Relaxed structures from a DFT study of these cases:
- a 2-atom In cluster on Si(111), with one CH3 on each top Si atom
- a single In adatom on Si(111), with one CH3 on each top Si atom
- a 3-atom In cluster on Si(111), with one CH3 on each top Si atom
- a 4-atom In cluster on Si(111), with one CH3 on each top Si atom
- a 5-atom In cluster on Si(111), with one CH3 on each top Si atom
- a 6-atom In cluster on Si(111), with one CH3 on each top Si atom

They can include metastable forms and reference structures, such as a clean host or a free molecule. Learned potentials proposed many of the starting structures, and made any amorphous part.

A slab (C9H36In4Si54), relaxed in r2SCAN+rVV10 with the first 27 atoms held:
103
Lattice="11.531 0 0 -5.7655 9.9861 0 0 0 29.4" pbc="T T F"
H 1.919 1.111 2
H 5.762 1.111 2
H 9.606 1.111 2
H -0.003 4.44 2
H 3.841 4.44 2
H 7.684 4.44 2
H -1.925 7.769 2
H 1.919 7.769 2
H 5.762 7.769 2
Si 1.919 1.111 3.496
Si 5.762 1.111 3.496
Si 9.606 1.111 3.496
Si -0.003 4.44 3.496
Si 3.841 4.44 3.496
Si 7.684 4.44 3.496
Si -1.925 7.769 3.496
Si 1.919 7.769 3.496
Si 5.762 7.769 3.496
Si 3.841 0.002 4.28
Si 7.684 0.002 4.28
Si 11.528 0.002 4.28
Si 1.919 3.33 4.28
Si 5.762 3.33 4.28
Si 9.606 3.33 4.28
Si -0.003 6.659 4.28
Si 3.841 6.659 4.28
Si 7.684 6.659 4.28
Si 3.84 0.001 6.63
Si 7.68 0.005 6.632
Si 11.525 0.004 6.632
Si 1.915 3.332 6.632
Si 5.761 3.331 6.631
Si 9.602 3.333 6.632
Si -0.007 6.662 6.632
Si 3.837 6.662 6.632
Si 7.683 6.66 6.631
Si -0.009 2.224 7.424
Si 3.837 2.222 7.417
Si 7.68 2.224 7.428
Si -1.929 5.552 7.429
Si 1.912 5.553 7.421
Si 5.758 5.552 7.419
Si -3.85 8.881 7.42
Si -0.007 8.881 7.428
Si 3.834 8.883 7.422
Si -0.013 2.229 9.776
Si 3.839 2.219 9.767
Si 7.681 2.227 9.781
Si -1.929 5.556 9.783
Si 1.906 5.56 9.773
Si 5.763 5.553 9.77
Si -3.85 8.88 9.769
Si -0.007 8.883 9.781
Si 3.832 8.887 9.772
Si 3.83 4.445 10.54
Si 1.909 1.117 10.554
Si 5.757 1.117 10.578
Si 9.599 1.117 10.58
Si -0.01 4.446 10.581
Si 7.678 4.446 10.58
Si -1.931 7.776 10.579
Si 1.913 7.777 10.579
Si 5.751 7.775 10.555
C 1.914 1.114 12.464
C 5.745 1.119 12.483
C 9.599 1.117 12.485
C -0.009 4.445 12.486
C 3.834 4.438 12.455
C 7.663 4.447 12.485
C -1.947 7.772 12.483
C 1.913 7.773 12.484
C 5.748 7.791 12.46
H 2.529 0.292 12.84
H 2.326 2.052 12.849
H 4.42 3.585 12.814
H 2.818 4.35 12.848
H 4.28 5.363 12.828
H 6.151 8.743 12.817
H 6.352 0.304 12.883
H 10.197 0.294 12.881
H 0.904 1.004 12.863
H 4.734 0.997 12.876
H 8.586 1.011 12.877
H 10.012 2.048 12.877
H 6.145 2.055 12.879
H 0.591 3.623 12.883
H 8.263 3.627 12.882
H -1.021 4.337 12.879
H 6.647 4.334 12.868
H 0.401 5.378 12.877
H 8.064 5.38 12.885
H -1.335 6.961 12.882
H 2.514 6.95 12.876
H 6.363 6.99 12.874
H -2.961 7.637 12.864
H 0.9 7.665 12.876
H 4.742 7.686 12.87
H -1.562 8.709 12.892
H 2.326 8.704 12.877
In 4.394 4.322 15.594
In -4.408 8.978 15.63
In 2.894 1.645 15.742
In -3.25 9.842 17.97

A slab (C9H36In4Si54), relaxed in r2SCAN+rVV10 with the first 27 atoms held:
103
Lattice="11.531 0 0 -5.7655 9.9861 0 0 0 29.4" pbc="T T F"
H 1.919 1.111 2
H 5.762 1.111 2
H 9.606 1.111 2
H -0.003 4.44 2
H 3.841 4.44 2
H 7.684 4.44 2
H -1.925 7.769 2
H 1.919 7.769 2
H 5.762 7.769 2
Si 1.919 1.111 3.496
Si 5.762 1.111 3.496
Si 9.606 1.111 3.496
Si -0.003 4.44 3.496
Si 3.841 4.44 3.496
Si 7.684 4.44 3.496
Si -1.925 7.769 3.496
Si 1.919 7.769 3.496
Si 5.762 7.769 3.496
Si 3.841 0.002 4.28
Si 7.684 0.002 4.28
Si 11.528 0.002 4.28
Si 1.919 3.33 4.28
Si 5.762 3.33 4.28
Si 9.606 3.33 4.28
Si -0.003 6.659 4.28
Si 3.841 6.659 4.28
Si 7.684 6.659 4.28
Si 3.843 0.003 6.628
Si 7.684 0.003 6.627
Si 11.526 0.003 6.627
Si 1.919 3.331 6.63
Si 5.763 3.329 6.627
Si 9.605 3.329 6.628
Si -0.002 6.659 6.629
Si 3.839 6.659 6.629
Si 7.684 6.657 6.627
Si -0.004 2.222 7.413
Si 3.841 2.221 7.414
Si 7.683 2.221 7.416
Si -1.924 5.548 7.411
Si 1.919 5.549 7.417
Si 5.761 5.547 7.409
Si -3.846 8.878 7.401
Si -0.001 8.878 7.413
Si 3.838 8.879 7.41
Si -3.846 8.88 9.747
Si -0.007 2.224 9.762
Si 3.844 2.223 9.764
Si 7.683 2.219 9.767
Si -1.923 5.544 9.76
Si 1.919 5.549 9.768
Si 5.76 5.544 9.757
Si 0.002 8.88 9.763
Si 3.835 8.882 9.758
Si 1.918 1.112 10.534
Si -1.925 7.768 10.531
Si 5.761 7.768 10.523
Si 5.761 1.11 10.561
Si 9.606 1.112 10.557
Si -0.002 4.441 10.561
Si 3.84 4.44 10.561
Si 7.683 4.44 10.55
Si 1.92 7.767 10.56
C 1.919 1.094 12.444
C -1.928 7.774 12.441
C 5.764 7.765 12.431
C 5.762 1.106 12.467
C 9.61 1.111 12.462
C -0.01 4.441 12.467
C 3.842 4.43 12.467
C 7.678 4.454 12.457
C 1.93 7.769 12.466
H 2.535 0.269 12.814
H 0.905 0.969 12.832
H 2.323 2.024 12.847
H 6.662 4.358 12.846
H 8.099 5.387 12.839
H -1.329 6.949 12.833
H 6.387 6.954 12.816
H 4.753 7.625 12.819
H -2.946 7.667 12.825
H -1.515 8.71 12.824
H 6.157 8.708 12.819
H 6.373 0.29 12.857
H 10.224 0.297 12.855
H 4.753 0.986 12.866
H 8.601 0.985 12.859
H 6.164 2.041 12.862
H 10.01 2.046 12.858
H 0.586 3.617 12.862
H 4.444 3.605 12.854
H 8.272 3.634 12.866
H -1.023 4.337 12.858
H 2.83 4.316 12.859
H 0.405 5.371 12.861
H 4.252 5.357 12.872
H 2.529 6.944 12.856
H 0.92 7.664 12.868
H 2.348 8.699 12.857
In 1.918 0.379 15.785
In 7.036 6.262 15.826
In -2.114 7.999 15.814
In 5.303 8.62 15.782

A slab (C9H36In4Si54, net moment 2 μB), relaxed in r2SCAN+rVV10 with the first 27 atoms held:
103
Lattice="11.531 0 0 -5.7655 9.9861 0 0 0 29.4" pbc="T T F"
H 1.919 1.111 2
H 5.762 1.111 2
H 9.606 1.111 2
H -0.003 4.44 2
H 3.841 4.44 2
H 7.684 4.44 2
H -1.925 7.769 2
H 1.919 7.769 2
H 5.762 7.769 2
Si 1.919 1.111 3.496
Si 5.762 1.111 3.496
Si 9.606 1.111 3.496
Si -0.003 4.44 3.496
Si 3.841 4.44 3.496
Si 7.684 4.44 3.496
Si -1.925 7.769 3.496
Si 1.919 7.769 3.496
Si 5.762 7.769 3.496
Si 3.841 0.002 4.28
Si 7.684 0.002 4.28
Si 11.528 0.002 4.28
Si 1.919 3.33 4.28
Si 5.762 3.33 4.28
Si 9.606 3.33 4.28
Si -0.003 6.659 4.28
Si 3.841 6.659 4.28
Si 7.684 6.659 4.28
Si -0.001 0.002 6.627
Si 3.839 0.003 6.628
Si 7.686 0.002 6.628
Si 1.92 3.328 6.628
Si 5.763 3.33 6.63
Si 9.606 3.33 6.629
Si -0.003 6.66 6.627
Si 3.844 6.66 6.628
Si 7.685 6.66 6.628
Si -0.003 2.22 7.413
Si 3.842 2.221 7.416
Si 7.685 2.22 7.415
Si -1.925 5.55 7.409
Si 1.921 5.548 7.404
Si 5.764 5.55 7.413
Si -3.847 8.879 7.415
Si -0.004 8.881 7.407
Si 3.844 8.88 7.409
Si -0.001 2.217 9.762
Si 3.843 2.218 9.767
Si 7.685 2.22 9.766
Si 1.922 5.545 9.75
Si 5.767 5.55 9.763
Si -1.925 5.55 9.758
Si -3.848 8.879 9.767
Si -0.007 8.882 9.755
Si 3.847 8.881 9.757
Si -0.002 4.44 10.537
Si 3.843 4.44 10.547
Si -1.924 7.769 10.548
Si 1.919 7.769 10.519
Si 1.92 1.112 10.56
Si 5.765 1.11 10.561
Si 9.607 1.111 10.557
Si 7.689 4.439 10.553
Si 5.762 7.767 10.557
C 0.005 4.45 12.445
C 1.92 7.781 12.425
C 1.916 1.114 12.465
C 5.76 1.111 12.468
C 9.609 1.108 12.464
C 7.695 4.439 12.459
C 3.837 4.456 12.455
C -1.915 7.77 12.456
C 5.764 7.767 12.463
H 0.62 3.637 12.838
H 8.306 3.623 12.849
H -1.005 4.335 12.844
H 2.821 4.357 12.844
H 0.41 5.391 12.824
H 4.253 5.394 12.831
H -1.311 6.946 12.841
H 2.537 6.973 12.825
H 0.91 7.66 12.822
H -1.499 8.704 12.841
H 2.317 8.728 12.799
H 2.528 0.301 12.859
H 6.359 0.291 12.87
H 10.203 0.279 12.854
H 0.904 0.99 12.854
H 4.746 1.002 12.858
H 8.595 1.007 12.856
H 6.169 2.044 12.858
H 10.029 2.035 12.859
H 2.313 2.052 12.86
H 4.432 3.636 12.864
H 6.684 4.317 12.851
H 8.096 5.375 12.851
H 6.373 6.948 12.852
H -2.924 7.66 12.857
H 4.755 7.65 12.865
H 6.172 8.701 12.854
In 3.21 5.598 15.926
In 2.421 8.41 15.852
In 0.416 4.805 15.992
In -0.384 7.602 15.952

A slab (C9H36In4Si54, net moment 2 μB), relaxed in r2SCAN+rVV10 with the first 27 atoms held:
103
Lattice="11.531 0 0 -5.7655 9.9861 0 0 0 29.4" pbc="T T F"
H 1.919 1.111 2
H 5.762 1.111 2
H 9.606 1.111 2
H -0.003 4.44 2
H 3.841 4.44 2
H 7.684 4.44 2
H -1.925 7.769 2
H 1.919 7.769 2
H 5.762 7.769 2
Si 1.919 1.111 3.496
Si 5.762 1.111 3.496
Si 9.606 1.111 3.496
Si -0.003 4.44 3.496
Si 3.841 4.44 3.496
Si 7.684 4.44 3.496
Si -1.925 7.769 3.496
Si 1.919 7.769 3.496
Si 5.762 7.769 3.496
Si 3.841 0.002 4.28
Si 7.684 0.002 4.28
Si 11.528 0.002 4.28
Si 1.919 3.33 4.28
Si 5.762 3.33 4.28
Si 9.606 3.33 4.28
Si -0.003 6.659 4.28
Si 3.841 6.659 4.28
Si 7.684 6.659 4.28
Si 3.84 0.001 6.63
Si 7.684 -0.001 6.628
Si 11.529 0 6.628
Si 1.921 3.33 6.628
Si 5.76 3.331 6.628
Si 9.607 3.33 6.627
Si -0.002 6.658 6.628
Si 3.84 6.657 6.627
Si 7.684 6.659 6.629
Si 0 2.22 7.408
Si 3.84 2.219 7.414
Si 7.683 2.22 7.404
Si -1.925 5.549 7.41
Si 1.919 5.549 7.414
Si 5.762 5.55 7.413
Si -3.847 8.878 7.416
Si -0.003 8.876 7.413
Si 3.841 8.875 7.409
Si 0.002 2.22 9.755
Si 3.837 2.22 9.765
Si 7.679 2.221 9.751
Si 1.921 5.55 9.765
Si -1.923 5.551 9.758
Si 5.76 5.551 9.764
Si -3.847 8.878 9.767
Si -0.003 8.874 9.763
Si 3.841 8.871 9.758
Si 5.761 1.108 10.545
Si 9.605 1.11 10.52
Si -0.003 4.438 10.545
Si 7.685 4.439 10.538
Si 1.918 1.11 10.56
Si 3.842 4.438 10.558
Si -1.925 7.767 10.555
Si 1.919 7.768 10.559
Si 5.763 7.768 10.56
C 9.609 1.109 12.426
C 7.686 4.434 12.446
C 1.924 1.116 12.466
C 5.777 1.1 12.454
C -0.006 4.43 12.453
C 3.846 4.436 12.464
C -1.925 7.761 12.46
C 1.921 7.763 12.465
C 5.757 7.772 12.468
H 6.393 0.277 12.825
H 10.234 0.296 12.804
H 8.601 0.975 12.825
H 6.186 2.033 12.848
H 10.004 2.048 12.821
H 0.59 3.599 12.838
H 8.299 3.613 12.829
H -1.023 4.326 12.838
H 6.674 4.31 12.837
H 8.091 5.368 12.841
H 2.529 0.296 12.857
H 0.915 1.008 12.87
H 4.772 0.978 12.861
H 2.337 2.05 12.853
H 4.453 3.617 12.854
H 2.835 4.319 12.858
H 0.41 5.356 12.855
H 4.252 5.371 12.855
H -1.32 6.941 12.85
H 2.517 6.935 12.852
H 6.358 6.952 12.866
H -2.938 7.646 12.852
H 0.907 7.657 12.856
H 4.743 7.663 12.858
H -1.519 8.694 12.854
H 2.337 8.689 12.868
H 6.168 8.706 12.858
In 10.054 0.344 15.841
In 7.19 0.996 15.922
In -0.844 3.187 15.918
In 7.839 3.816 16.004

A slab (C9H36In4Si54, net moment 2 μB), relaxed in r2SCAN+rVV10 with the first 27 atoms held:
103
Lattice="11.531 0 0 -5.7655 9.9861 0 0 0 29.4" pbc="T T F"
H 1.919 1.111 2
H 5.762 1.111 2
H 9.606 1.111 2
H -0.003 4.44 2
H 3.841 4.44 2
H 7.684 4.44 2
H -1.925 7.769 2
H 1.919 7.769 2
H 5.762 7.769 2
Si 1.919 1.111 3.496
Si 5.762 1.111 3.496
Si 9.606 1.111 3.496
Si -0.003 4.44 3.496
Si 3.841 4.44 3.496
Si 7.684 4.44 3.496
Si -1.925 7.769 3.496
Si 1.919 7.769 3.496
Si 5.762 7.769 3.496
Si 3.841 0.002 4.28
Si 7.684 0.002 4.28
Si 11.528 0.002 4.28
Si 1.919 3.33 4.28
Si 5.762 3.33 4.28
Si 9.606 3.33 4.28
Si -0.003 6.659 4.28
Si 3.841 6.659 4.28
Si 7.684 6.659 4.28
Si 3.841 0.002 6.629
Si 7.683 0 6.627
Si 11.527 0.002 6.629
Si 1.918 3.33 6.629
Si 5.761 3.33 6.628
Si 9.606 3.33 6.628
Si -0.003 6.659 6.628
Si 3.839 6.659 6.628
Si 7.684 6.659 6.628
Si -0.004 2.221 7.414
Si 3.84 2.221 7.413
Si 7.683 2.219 7.409
Si -1.925 5.549 7.41
Si 1.918 5.549 7.414
Si 5.761 5.55 7.41
Si -3.848 8.879 7.41
Si -0.004 8.878 7.413
Si 3.839 8.878 7.412
Si -0.005 2.222 9.764
Si 3.839 2.221 9.764
Si 7.683 2.217 9.757
Si -1.925 5.55 9.758
Si 1.917 5.55 9.765
Si 5.76 5.55 9.758
Si -3.848 8.882 9.759
Si -0.002 8.879 9.763
Si 3.837 8.879 9.762
Si 7.683 4.436 10.537
Si -1.927 7.77 10.544
Si 5.761 7.77 10.543
Si 1.917 1.113 10.553
Si 5.761 1.111 10.552
Si 9.604 1.112 10.552
Si -0.006 4.442 10.554
Si 3.84 4.441 10.552
Si 1.918 7.768 10.555
C 7.681 4.432 12.441
C 5.764 7.768 12.45
C 1.917 1.11 12.459
C 5.761 1.11 12.458
C 9.603 1.111 12.457
C -0.012 4.445 12.461
C 3.844 4.444 12.459
C -1.932 7.764 12.451
C 1.919 7.768 12.461
H 2.532 0.297 12.849
H 6.375 0.297 12.849
H 10.216 0.297 12.848
H 0.906 0.983 12.849
H 4.75 0.984 12.848
H 8.592 0.987 12.848
H 10.002 2.048 12.849
H 8.302 3.627 12.838
H -1.024 4.313 12.848
H 6.67 4.298 12.832
H 4.249 5.381 12.845
H 8.062 5.375 12.836
H -1.323 6.944 12.837
H 6.387 6.957 12.834
H -2.947 7.637 12.835
H 4.754 7.632 12.843
H 6.157 8.706 12.847
H 2.313 2.048 12.851
H 6.157 2.048 12.85
H 0.607 3.638 12.856
H 4.455 3.629 12.851
H 2.834 4.327 12.856
H 0.377 5.387 12.852
H 2.534 6.956 12.853
H 0.908 7.641 12.853
H -1.533 8.697 12.853
H 2.314 8.707 12.852
In 5.912 5.949 15.838
In -2.697 6.385 15.91
In 5.766 6.442 18.664
In -2.833 6.882 18.733

A slab (C9H36In4Si54), relaxed in PBEsol with the first 27 atoms held:
103
Lattice="11.531 0 0 -5.7655 9.9861 0 0 0 29.4" pbc="T T F"
H 1.919 1.111 2
H 5.762 1.111 2
H 9.606 1.111 2
H -0.003 4.44 2
H 3.841 4.44 2
H 7.684 4.44 2
H -1.925 7.769 2
H 1.919 7.769 2
H 5.762 7.769 2
Si 1.919 1.111 3.496
Si 5.762 1.111 3.496
Si 9.606 1.111 3.496
Si -0.003 4.44 3.496
Si 3.841 4.44 3.496
Si 7.684 4.44 3.496
Si -1.925 7.769 3.496
Si 1.919 7.769 3.496
Si 5.762 7.769 3.496
Si 3.841 0.002 4.28
Si 7.684 0.002 4.28
Si 11.528 0.002 4.28
Si 1.919 3.33 4.28
Si 5.762 3.33 4.28
Si 9.606 3.33 4.28
Si -0.003 6.659 4.28
Si 3.841 6.659 4.28
Si 7.684 6.659 4.28
Si 3.843 0.003 6.624
Si 7.684 0.005 6.624
Si 11.526 0.004 6.625
Si 1.919 3.33 6.627
Si 5.761 3.328 6.625
Si 9.606 3.328 6.625
Si -0.001 6.659 6.625
Si 3.838 6.66 6.625
Si 7.684 6.655 6.624
Si -0.002 2.222 7.411
Si 3.84 2.22 7.41
Si 7.684 2.222 7.41
Si -1.923 5.548 7.401
Si 1.919 5.549 7.41
Si 5.759 5.548 7.402
Si -3.847 8.877 7.392
Si -0.001 8.879 7.404
Si 3.839 8.88 7.405
Si -1.922 5.541 9.747
Si 5.757 5.54 9.748
Si -3.849 8.878 9.736
Si -0.008 2.224 9.76
Si 3.842 2.221 9.758
Si 7.682 2.217 9.759
Si 1.919 5.549 9.758
Si 0.003 8.882 9.751
Si 3.831 8.884 9.752
Si 1.916 1.106 10.529
Si 7.683 4.441 10.534
Si -1.925 7.767 10.51
Si 5.758 7.767 10.508
Si 5.761 1.11 10.553
Si 9.605 1.113 10.554
Si -0.001 4.442 10.554
Si 3.837 4.438 10.553
Si 1.918 7.766 10.551
C 1.92 1.061 12.444
C 7.686 4.478 12.444
C -1.908 7.778 12.424
C 5.756 7.767 12.422
C 5.771 1.109 12.457
C 9.598 1.128 12.457
C 3.841 4.422 12.457
C -0.002 4.453 12.457
C 1.932 7.771 12.455
H 2.576 0.24 12.787
H 6.419 0.309 12.848
H 0.902 0.897 12.834
H 8.581 0.97 12.848
H 9.963 2.093 12.845
H 4.481 3.612 12.842
H 2.824 4.264 12.85
H 6.667 4.366 12.848
H 0.388 5.406 12.848
H 8.099 5.442 12.793
H -1.279 6.953 12.798
H 2.568 6.962 12.846
H 6.408 6.966 12.81
H 4.733 7.601 12.796
H -2.929 7.661 12.831
H -1.491 8.735 12.783
H 2.32 8.725 12.846
H 6.124 8.74 12.795
H 10.243 0.339 12.876
H 4.762 0.95 12.87
H 2.301 2.006 12.862
H 6.145 2.067 12.85
H 0.63 3.644 12.857
H 8.312 3.675 12.865
H -1.017 4.316 12.862
H 4.216 5.371 12.871
H 0.92 7.628 12.866
In 2.09 0.224 15.545
In -1.715 7.971 15.532
In 5.671 8.202 15.529
In 7.623 5.971 15.589

A slab (C9H36In4Si54), relaxed in rev-vdW-DF2 with the first 27 atoms held:
103
Lattice="11.531 0 0 -5.7655 9.9861 0 0 0 29.4" pbc="T T F"
H 1.919 1.111 2
H 5.762 1.111 2
H 9.606 1.111 2
H -0.003 4.44 2
H 3.841 4.44 2
H 7.684 4.44 2
H -1.925 7.769 2
H 1.919 7.769 2
H 5.762 7.769 2
Si 1.919 1.111 3.496
Si 5.762 1.111 3.496
Si 9.606 1.111 3.496
Si -0.003 4.44 3.496
Si 3.841 4.44 3.496
Si 7.684 4.44 3.496
Si -1.925 7.769 3.496
Si 1.919 7.769 3.496
Si 5.762 7.769 3.496
Si 3.841 0.002 4.28
Si 7.684 0.002 4.28
Si 11.528 0.002 4.28
Si 1.919 3.33 4.28
Si 5.762 3.33 4.28
Si 9.606 3.33 4.28
Si -0.003 6.659 4.28
Si 3.841 6.659 4.28
Si 7.684 6.659 4.28
Si 3.843 0.003 6.635
Si 7.684 0.003 6.635
Si 11.526 0.004 6.636
Si 1.919 3.331 6.637
Si 5.762 3.329 6.635
Si 9.605 3.33 6.636
Si -0.002 6.659 6.637
Si 3.839 6.659 6.637
Si 7.684 6.657 6.635
Si -0.004 2.223 7.429
Si 3.841 2.221 7.43
Si 7.683 2.221 7.432
Si -1.924 5.549 7.427
Si 1.918 5.55 7.433
Si 5.76 5.548 7.426
Si -3.847 8.879 7.417
Si -0.001 8.879 7.429
Si 3.838 8.879 7.428
Si -0.008 2.224 9.787
Si 3.844 2.223 9.787
Si 7.682 2.219 9.79
Si -1.925 5.545 9.784
Si 1.918 5.55 9.792
Si 5.759 5.544 9.782
Si -3.847 8.88 9.77
Si 0.001 8.881 9.787
Si 3.834 8.882 9.784
Si 1.917 1.111 10.564
Si 5.761 1.111 10.591
Si 9.605 1.113 10.588
Si -0.003 4.441 10.591
Si 3.838 4.44 10.591
Si 7.683 4.44 10.579
Si -1.926 7.769 10.56
Si 1.919 7.768 10.59
Si 5.761 7.769 10.554
C 1.919 1.092 12.482
C 5.763 1.109 12.506
C 9.609 1.115 12.502
C -0.009 4.443 12.506
C 3.84 4.431 12.506
C 7.681 4.454 12.496
C -1.928 7.778 12.48
C 1.926 7.77 12.506
C 5.77 7.766 12.472
H 2.557 0.275 12.856
H 6.394 0.3 12.9
H 10.246 0.312 12.901
H 0.9 0.943 12.873
H 4.749 0.968 12.909
H 8.595 0.965 12.901
H 2.304 2.038 12.888
H 6.149 2.059 12.902
H 9.988 2.068 12.898
H 0.614 3.629 12.905
H 4.467 3.617 12.897
H 8.297 3.64 12.905
H -1.027 4.309 12.901
H 2.823 4.29 12.9
H 6.661 4.337 12.891
H 0.383 5.391 12.902
H 4.227 5.377 12.912
H 8.089 5.402 12.878
H -1.307 6.959 12.874
H 2.552 6.957 12.9
H 6.418 6.965 12.858
H 0.911 7.635 12.908
H 4.755 7.603 12.866
H -2.95 7.653 12.872
H -1.527 8.73 12.861
H 2.319 8.718 12.899
H 6.145 8.726 12.86
In 1.946 0.396 15.856
In 7.191 6.13 15.925
In -1.961 7.996 15.895
In 5.338 8.503 15.863

A slab (C9H36In4Si54, net moment 2 μB), relaxed in PBEsol with the first 27 atoms held:
103
Lattice="11.531 0 0 -5.7655 9.9861 0 0 0 29.4" pbc="T T F"
H 1.919 1.111 2
H 5.762 1.111 2
H 9.606 1.111 2
H -0.003 4.44 2
H 3.841 4.44 2
H 7.684 4.44 2
H -1.925 7.769 2
H 1.919 7.769 2
H 5.762 7.769 2
Si 1.919 1.111 3.496
Si 5.762 1.111 3.496
Si 9.606 1.111 3.496
Si -0.003 4.44 3.496
Si 3.841 4.44 3.496
Si 7.684 4.44 3.496
Si -1.925 7.769 3.496
Si 1.919 7.769 3.496
Si 5.762 7.769 3.496
Si 3.841 0.002 4.28
Si 7.684 0.002 4.28
Si 11.528 0.002 4.28
Si 1.919 3.33 4.28
Si 5.762 3.33 4.28
Si 9.606 3.33 4.28
Si -0.003 6.659 4.28
Si 3.841 6.659 4.28
Si 7.684 6.659 4.28
Si 3.841 0.002 6.626
Si 7.683 0 6.624
Si 11.527 0.002 6.626
Si 1.918 3.33 6.626
Si 5.761 3.33 6.625
Si 9.606 3.33 6.625
Si -0.003 6.659 6.625
Si 3.839 6.659 6.625
Si 7.684 6.659 6.625
Si -0.004 2.221 7.408
Si 3.84 2.221 7.407
Si 7.683 2.219 7.403
Si -1.925 5.549 7.403
Si 1.918 5.549 7.408
Si 5.761 5.55 7.404
Si -3.848 8.879 7.404
Si -0.004 8.878 7.406
Si 3.839 8.878 7.405
Si 7.683 2.217 9.749
Si -1.925 5.55 9.75
Si 5.76 5.55 9.75
Si -0.005 2.222 9.756
Si 3.839 2.221 9.755
Si 1.917 5.55 9.756
Si -3.848 8.882 9.751
Si -0.002 8.879 9.754
Si 3.837 8.879 9.753
Si 1.917 1.113 10.543
Si 5.761 1.111 10.542
Si 9.604 1.112 10.542
Si -0.006 4.442 10.544
Si 3.84 4.441 10.542
Si 7.683 4.436 10.527
Si -1.927 7.77 10.534
Si 1.918 7.768 10.545
Si 5.761 7.77 10.533
C 1.917 1.11 12.448
C 5.761 1.11 12.447
C 9.603 1.111 12.447
C 3.844 4.444 12.448
C 7.681 4.432 12.43
C -1.932 7.764 12.441
C 5.764 7.768 12.439
C -0.012 4.445 12.45
C 1.919 7.768 12.45
H 2.569 0.313 12.84
H 6.413 0.313 12.84
H 10.254 0.313 12.839
H 0.901 0.942 12.84
H 4.745 0.943 12.839
H 8.587 0.946 12.839
H 2.279 2.072 12.842
H 6.124 2.073 12.841
H 9.969 2.073 12.84
H 4.493 3.645 12.842
H 8.34 3.643 12.829
H 0.645 3.654 12.847
H -1.028 4.272 12.839
H 2.83 4.286 12.847
H 6.665 4.257 12.823
H 0.344 5.412 12.843
H 4.216 5.406 12.836
H 8.029 5.399 12.827
H -1.285 6.96 12.828
H 2.571 6.973 12.844
H 6.425 6.974 12.825
H -2.952 7.596 12.825
H 0.903 7.6 12.844
H 4.75 7.591 12.834
H -1.566 8.722 12.844
H 2.281 8.732 12.843
H 6.124 8.731 12.838
In 5.912 5.949 15.829
In -2.697 6.385 15.901
In 5.766 6.442 18.655
In -2.833 6.882 18.724

A slab (C9H36In4Si54, net moment 2 μB), relaxed in rev-vdW-DF2 with the first 27 atoms held:
103
Lattice="11.531 0 0 -5.7655 9.9861 0 0 0 29.4" pbc="T T F"
H 1.919 1.111 2
H 5.762 1.111 2
H 9.606 1.111 2
H -0.003 4.44 2
H 3.841 4.44 2
H 7.684 4.44 2
H -1.925 7.769 2
H 1.919 7.769 2
H 5.762 7.769 2
Si 1.919 1.111 3.496
Si 5.762 1.111 3.496
Si 9.606 1.111 3.496
Si -0.003 4.44 3.496
Si 3.841 4.44 3.496
Si 7.684 4.44 3.496
Si -1.925 7.769 3.496
Si 1.919 7.769 3.496
Si 5.762 7.769 3.496
Si 3.841 0.002 4.28
Si 7.684 0.002 4.28
Si 11.528 0.002 4.28
Si 1.919 3.33 4.28
Si 5.762 3.33 4.28
Si 9.606 3.33 4.28
Si -0.003 6.659 4.28
Si 3.841 6.659 4.28
Si 7.684 6.659 4.28
Si 3.841 0.002 6.636
Si 7.684 0.001 6.635
Si 11.528 0.002 6.636
Si 1.919 3.33 6.637
Si 5.762 3.33 6.636
Si 9.606 3.33 6.636
Si -0.003 6.659 6.636
Si 3.84 6.659 6.636
Si 7.684 6.659 6.636
Si -0.003 2.221 7.43
Si 3.841 2.221 7.43
Si 7.684 2.219 7.426
Si -1.924 5.549 7.426
Si 1.919 5.549 7.43
Si 5.762 5.549 7.427
Si -3.846 8.879 7.426
Si -0.002 8.878 7.428
Si 3.84 8.878 7.428
Si -0.003 2.221 9.788
Si 3.841 2.22 9.787
Si 7.684 2.218 9.782
Si -1.924 5.549 9.782
Si 1.919 5.549 9.787
Si 5.763 5.549 9.782
Si -3.846 8.88 9.782
Si -0.001 8.878 9.786
Si 3.84 8.879 9.785
Si 1.919 1.111 10.582
Si 5.763 1.111 10.581
Si 9.606 1.111 10.581
Si -0.003 4.441 10.582
Si 3.842 4.44 10.58
Si 7.685 4.437 10.57
Si -1.925 7.769 10.573
Si 1.92 7.768 10.583
Si 5.763 7.769 10.572
C 1.918 1.109 12.498
C 5.763 1.109 12.498
C 9.605 1.111 12.497
C -0.007 4.444 12.499
C 3.845 4.442 12.497
C 7.683 4.431 12.483
C -1.928 7.765 12.49
C 1.921 7.767 12.499
C 5.765 7.77 12.489
H 2.554 0.303 12.892
H 6.398 0.303 12.891
H 10.238 0.303 12.891
H 0.903 0.96 12.892
H 4.747 0.961 12.89
H 8.588 0.965 12.89
H 2.298 2.062 12.893
H 6.143 2.062 12.893
H 9.986 2.063 12.891
H 0.631 3.642 12.896
H 4.478 3.634 12.891
H 8.327 3.632 12.879
H -1.024 4.292 12.89
H 2.83 4.301 12.896
H 6.669 4.271 12.876
H 0.367 5.4 12.893
H 4.231 5.395 12.887
H 8.048 5.387 12.884
H -1.292 6.957 12.879
H 2.557 6.962 12.893
H 6.409 6.968 12.879
H -2.945 7.614 12.879
H 0.906 7.619 12.895
H 4.75 7.614 12.882
H -1.548 8.717 12.89
H 2.301 8.721 12.893
H 6.14 8.725 12.885
In 5.921 5.977 15.99
In -2.632 6.396 16.074
In 5.745 6.589 18.845
In -2.801 7.006 18.928
